Computed values

DD-RSH-CAM predicts that a molybdenum atom occupying an aluminum lattice site (Mo_Al) in ordered Ga₀.₁₂₅Al₀.₈₇₅N [Cm] (chemically ordered alloy, 4b site, 4 N neighbors, mean bond length 1.89 Å) has a d_min(Mo–N), q = 0 of 2.04 angstrom, a Mo displacement from the ideal lattice site, charge state 0 of 0.11 angstrom, a d_min(Mo–N), q = -1 of 2.10 angstrom, a Mo displacement from the ideal lattice site, charge state -1 of 0.13 angstrom, a d_min(Mo–N), q = -2 of 2.17 angstrom and a Mo displacement from the ideal lattice site, charge state -2 of 0.19 angstrom.